DFT results

| compound | symmetry | functional | calculated bandgap energy [eV] |
|---|---|---|---|
| Ca1 F8 Zn1 Zr1 | I$\bar{4}$, tetragonal | HSE | 8.37 |
| Al7 Sb2 Te8 | C2, monoclinic | HSE | 2.48 |